{"compound": "Sb in place of Si at the coincidence-lattice heterointerface of C54 TiSi₂(001) and body-centred cubic Ta(110)", "system": "1 solute atom per 1.18 nm², 6:15 surface cell match, 10.7° rotation, Ta strained by 1.6% and 0.2%, a < b < c setting", "method": "r2SCAN meta-GGA", "remark": "this method missed its lab check; an idealized interface, with no sites tried inside the Ta; the conductor would break within itself first", "Rice-Wang strengthening energy per solute atom (positive = strengthening, negative = embrittling), solute remaining on the Ta surface [eV]": -1.34, "ΔW_sep (solute on the Ta fracture surface) [J/m^2]": -0.18}
{"compound": "(OH + H)/Ge(100)-(2×1) (one pair per dimer, all OH on one side of the row)", "system": "Zn atom (in C2H5Zn; bonded to C, and to 2 O of the surface) of the adsorbed product of the step O-H* + ZnEt2 → O-ZnEt* + C2H6, coverage = 0.78/nm2", "method": "r2SCAN ΔSCF on r2SCAN+rVV10 geometries", "remark": "not checked against measurements; the product may have lower forms", "Zn 2p3/2 XPS shift relative to Zn bonded to 2 C in diethylzinc vapor [eV]": -1.79, "initial-state part of the Zn 2p3/2 shift (relative to Zn bonded to 2 C in gaseous ZnEt2) [eV]": -0.40, "final-state (screening) part of the Zn 2p3/2 shift (relative to Zn bonded to 2 C in gaseous ZnEt2) [eV]": -1.39}
{"compound": "Si(110) surface with each topmost Si atom bonded to one H atom", "system": "etch step (*Si)SiCl3 → *SiCl + SiCl2(g) (SiCl2 leaving; once the site has reacted with 2 HCl), simulation cell of 1.25 nm²", "method": "HSE06-D3(BJ)//r2SCAN+rVV10 with a ωB97M-V cluster correction", "remark": "r2SCAN+rVV10 missed its lab check on barriers; a higher saddle may lie on the way; a lower path may exist; may include the relief of strain in an etched pit; other bonds change too", "backward barrier from the surface-bound products [eV]": 1.67}
{"compound": "clean monoclinic HfO₂(001) slab", "system": "surface O atom (bonded to 2 Hf; level with the adsorbate-free surface's top heavy atom) beside intact adsorbed B2H6, coverage = 0.95/nm2", "method": "HSE06 ΔSCF on r2SCAN+rVV10 geometries", "remark": "its lab check passed, but had no case like this; the surface is metastable, as it has a lower form; at best metastable, as a reacted form is lower; a bond of the surface opens", "O 1s core-level binding energy (CLBE, from the surface's pre-adsorption vacuum level, aligned to one measured peak) [eV]": 534.99, "O 1s binding energy shift relative to the substrate peak [eV]": -1.05}
{"compound": "clean (1̄11)-oriented slab of monoclinic ZrO₂", "system": "ligand transfer O* + COCl2 → O-COCl* + Cl*, which hands Cl to a top Zr atom (originally bonded to 6 O), surface area of 1.33 nm² per cell", "method": "transition-state theory on ωB97M-V//r2SCAN+rVV10", "remark": "not checked against measurements; a lower path may exist", "log10 of the rate coefficient in s⁻¹ for crossing the activation barrier from the adsorbed state, 150 °C": 10.0, "log10 of the rate coefficient in s⁻¹ for crossing the activation barrier from the adsorbed state, 250 °C": 10.4, "log10 of the rate coefficient in s⁻¹ for crossing the activation barrier from the adsorbed state, 350 °C": 10.7}
{"compound": "reaction Co(iPr-dad)2(g) + 8 SiH2Cl2(g) → CoSi2(s) + 6 SiCl2(g) + 6 C2H2(g) + 4 HCN(g) + 14 H2(g) + 4 HCl(g)", "system": "iPr-dad: 1,4-diisopropyl-1,4-diazabutadiene", "method": "rev-vdW-DF2", "remark": "this method missed its lab check, putting depositions too far uphill", "electronic reaction energy ΔEr [eV]": 33.58, "ΔG_rxn (200 °C, each gas at 1 bar) [eV]": 13.30, "ΔG_rxn (300 °C, each gas at 1 bar) [eV]": 9.75, "ΔG_rxn (400 °C, each gas at 1 bar) [eV]": 6.16}
{"compound": "t-ZrO₂:Tb (P42/nmc) with 6.25% Tb on the cation sublattice and 1.56% charge-compensating V_O on the O sublattice", "system": "fully relaxed, single Zr₃₀Tb₂O₆₃ SQS", "method": "r2SCAN+rVV10", "remark": "this method missed its lab check", "E − E_Pca2_1 [meV per formula unit]": -3.0}
{"compound": "half-monolayer (2×1) phase of O in triply coordinated sites on Mo(110)", "system": "C atom (in CH3; bonded to 3 H, and to 2 Mo of the surface) of reacted Hf(MeCp)2Me(OMe) (split into C13H17HfO (on Mo and O) and CH3 (on Mo)), coverage = 0.55/nm2", "method": "PBEsol ΔSCF on r2SCAN+rVV10 geometries", "remark": "not checked against measurements; other products may be lower", "core-level C 1s binding-energy shift (relative to C bonded to 3 H and Hf in gaseous Hf(MeCp)2Me(OMe), after adding the adsorbate-free surface's work function) [eV]": 0.45}
{"compound": "β-Si₃N₄(0001) (NH₂: 6.0/nm², NH: 6.0/nm²)", "system": "reaction N-Ti(NH2)(NMe2)2* + NH3 → N-Ti(NH2)2(NMe2)* + HNMe2 (co-reactant's ligand exchange; following N-H* + Ti(NMe2)4 → N-Ti(NMe2)3* + HNMe2 and then N-Ti(NMe2)3* + NH3 → N-Ti(NH2)(NMe2)2* + HNMe2; the grafted Ti is bonded to one NH of the surface), in-plane supercell area of 1.50 nm²", "method": "HSE06-D3(BJ)//r2SCAN+rVV10 with a ωB97M-V cluster correction", "remark": "not checked against measurements", "ΔE_ads of the pre-reaction complex (negative when bound) [eV]": -0.33, "overall reaction energy ΔE (isolated reactants → isolated products) [eV]": 0.26, "energy of reaction with all products still adsorbed, relative to the isolated reactants [eV]": 0.30, "E_des of the gas-phase product [eV]": -0.04}
{"compound": "the reaction Ir(MeCp)(cod)* → Ir(MeCp)* + cod* on Ir(211) precovered with 7.7 NH per nm²", "system": "1.82 nm² cell, cod: 1,5-cyclooctadiene", "method": "harmonic transition-state theory on optB88-vdW//rev-vdW-DF2", "remark": "the same calculation in rev-vdW-DF2 missed its lab check on clean surfaces' barriers; DFT didn't follow the whole path; may be too fast, as any rise to the separated fragments isn't counted", "log10 of the rate constant of the forward reaction in s⁻¹ at 200 °C": -1.9, "log10 of the rate constant of the forward reaction in s⁻¹ at 300 °C": 0.8, "log10 of the rate constant of the forward reaction in s⁻¹ at 400 °C": 2.8, "log10 of the unblocked reaction probability per gas-surface encounter at 300 °C (no blocking by the layer)": -6.4}
{"compound": "amorphous Ga-Zn oxide (Ga:Zn = 2:1)", "system": "Ga atom (bonded to 4 O at 1.85 to 1.91 Å), defect-free, quenched sample 8", "method": "r2SCAN meta-GGA", "remark": "such values missed their lab check; a learned potential made the glass", "quadrupole interaction constant C_Q of the ⁷¹Ga nucleus [MHz]": 23.1, "η (EFG)": 0.06}
{"compound": "the reaction SiH3OC(CF3)(CHC(CF3)(O))* → SiH2OC(CF3)(CHC(CF3)(O))* + H* on Rh(100)", "method": "rev-vdW-DF2", "remark": "not checked against measurements", "ΔE of reaction with adsorbates at infinite separation [eV]": -1.14}
{"compound": "amorphous In-Ga-Zn-O (In:Ga:Zn = 5:1:3)", "system": "O atom (neighbours Zn at 1.92 Å (which has 4 O), Zn at 2.06 Å (4 O), In at 2.13 Å (5 O), In at 2.37 Å (6 O); 2.03 Å from the defect) at an O vacancy (charge +2; the missing O was bonded to 1 In and 3 Zn; nearest metals Zn at 2.2 Å, In at 2.2 Å, Zn at 2.3 Å, Zn at 2.3 Å and In at 2.8 Å), spectral broadening 1 eV, measured ZnO peak used as the energy calibration standard", "method": "LAK with a full core hole on r2SCAN geometries", "remark": "not checked against measurements; a learned potential made the glass", "O K-edge XAS peak cross-section (1st of 4 peaks) [Mb]": 1.10, "O K-edge XANES peak height (absolute cross section, 2nd of 4 peaks) [Mb]": 0.88, "O K-edge XAS peak height (absolute cross section, 3rd of 4 peaks) [Mb]": 0.50, "absolute height of the 4th of 4 oxygen K-edge XAS peaks [Mb]": 0.34}
{"compound": "zinc-blende indium phosphide", "system": "C–O complex (C_{P}–O_{P}), q = 0, point group Cs", "method": "HSE06 at r2SCAN's lattice", "remark": "the structure may be metastable in r2SCAN", "average C–In bond length (3 bonds of the defect C, 64-site supercell, single k-point) [Å]": 2.211, "average O–In bond length (3 bonds of the defect O, 64-site supercell, single k-point) [Å]": 2.207}
{"compound": "intermediate in the gas-phase exchange of ligands between ScCl₃ and In(CH₃)₃ to give Sc(CH₃)Cl₂ and In(CH₃)₂Cl", "system": "total spin 0, having both the existing and the new bonds", "method": "ωB97M-V//ωB97X-D3(BJ)", "remark": "not checked against measurements", "ΔH_298 with respect to the isolated reactants [kJ mol⁻¹]": -128.9}
{"compound": "structural model 2 of SiO₂ on (001)-oriented Si", "system": "Si atom (bonded to 1 H at 1.50 Å, 2 O at 1.64 Å and 1 Si at 2.28 Å; bonded to the added H; 0.5 Å into the amorphous SiO2 from the interface) at interstitial H (charge 0; spin moment 1 μB; 0.1 Å into the Si from the interface) in a stack", "method": "PBEsol ΔSCF on HSE06 geometries", "remark": "atoms' shifts narrowly missed their lab check; one small model of the interface; the frozen core made Si's shifts 12% too large in test molecules; includes this model's interface dipole", "Si 2p ΔBE (initial-state part, ref. mean BE inside the Si without the defect) [eV]": 0.75, "Si 2p final-state shift, referenced to the mean peak position in the interior of the pristine Si [eV]": 0.91}
{"compound": "In-Ga-O in the amorphous phase (In:Ga at. ratio 1:5)", "system": "O atom (bonded to 3 Ga; 3.86 Å from the defect) at an O vacancy holding one H (charge +1; as H on metal; the missing O was bonded to 3 Ga; nearest metals Ga at 2.0 Å, Ga at 2.1 Å, Ga at 2.2 Å, In at 3.5 Å and In at 3.7 Å)", "method": "r2SCAN meta-GGA", "remark": "not checked against measurements; a learned potential made the glass; without the cell's charged background, about 0.2 eV higher per unit of positive charge; with the core hole its sign may differ", "initial-state chemical shift of the O 1s binding energy from its mean in the defect-free film [eV]": 0.81, "O 1s binding energy shift in the initial-state approximation, relative to the same atom without the defect [eV]": 0.04}
{"compound": "a-Al₂O₃ (7.2 OH/nm²)", "system": "C atom (in a molecule with no bond to the surface; bonded to 2 H and 2 C) of intact adsorbed (2,4-dimethylpentadienyl)(ethylcyclopentadienyl)ruthenium, coverage = 0.90/nm2", "method": "r2SCAN+rVV10", "remark": "one small patch, and a learned potential made the glass; the surface is metastable, as it has a lower form", "C-H bond distance [Å]": 1.09, "min. C-C bond distance [Å]": 1.49, "longest C-C bond distance [Å]": 1.53, "z coordinate relative to the highest non-hydrogen atom of the slab without adsorbate [Å]": 1.1}
{"compound": "Si-Br bond breaking on halogen-etched silicon with H2O as the attacking species (Si(SiH₃)₃-Br cluster, aq.)", "system": "pure water, 6 explicit water molecules added, via the associative pathway", "method": "ωB97M-V/SMD//B3LYP-D4", "remark": "this method missed its lab check", "reactant complex (RC) electronic energy relative to infinitely separated reactants [kJ mol⁻¹]": -31.0, "electronic energy of INT (adduct) relative to infinitely separated reactants [kJ mol⁻¹]": -50.1, "relative electronic energy of transition state 2 (Si-Br scission and H transfer, separated reactants as zero) [kJ mol⁻¹]": -47.3, "electronic energy ΔE of the product complex referenced to the free reactants [kJ mol⁻¹]": -65.9}
{"compound": "polar orthorhombic (Pca21) ZrO2 with uncompensated vacancies on 1.56% of the O sites", "system": "(111) film at 0% biaxial strain, Zr32O63 cell, lowest unconstrained path found for polarization reversal in 32 formula units", "method": "HSE06 on r2SCAN+rVV10 geometries", "calculated electronic band gap (at the transition state) [eV]": 2.17}
{"compound": "tetragonal (P42/nmc) ZrO2 with Ga on 12.5% of the cation sites and compensating vacancies on 3.12% of the O sites", "system": "clamped to the polar phase's (001) plane at -2% biaxial strain, in its own lowest orientation, one quasi-random Zr28Ga4O62 cell", "method": "DFT-LDA", "remark": "the same calculation in r2SCAN+rVV10 missed its lab check; the tetragonal cell is distorted, and is tetragonal only on average", "E_rel (reference: monoclinic film) [meV per formula unit]": -27.4}
{"compound": "rhombohedral perovskite lanthanum aluminate", "system": "Cr on the Al site, net magnetization 1 μB (q = +2), 2 μB (q = +1)", "method": "HSE06 hybrid DFT", "remark": "such barriers missed their lab check, and real ones can be far lower", "ΔEb for hole capture, q = +1 (classical, from potential energy curves along the configuration coordinate) [eV]": 0.05, "hole capture barrier from Marcus theory (initial charge state +1) [eV]": 0.05}
{"compound": "the aqueous conversion of [Fe(C6H5O2)(H2O)4]⁺ (octahedral, quintet, ligand bound by 1 phenolic O and 1 phenolic OH, protonated at coordinated phenolic O) to [Fe(C6H5O2)(H2O)3]⁺ (trigonal bipyramidal, quintet, ligand bound by 1 phenolic O and 1 phenolic OH, protonated at coordinated phenolic O)", "system": "balanced by liquid water; ligand, in any protonation state: catecholate", "method": "LC-ωPBE-D3(BJ)/SMD//B3LYP-D4 with no outer waters", "remark": "not checked against measurements", "standard Gibbs energy change (ΔG°, 25 °C) [kJ mol⁻¹]": 7.1}
{"compound": "cubic aluminum antimonide", "space_group": "F4̄3m, #216", "system": "Sb knock-on, single 14.3 eV recoil along [0.32 -0.48 1] in a 144-atom cell at 0 K, 4-fold Al coordination, launched 26° from the vector to a bonded neighbour, initial line of flight passing 1.2 Å from the Al atom 2.4 Å ahead", "method": "r2SCAN meta-GGA", "remark": "not checked against measurements", "excess energy of the relaxed damaged cell over the undamaged cell [eV]": 4.64}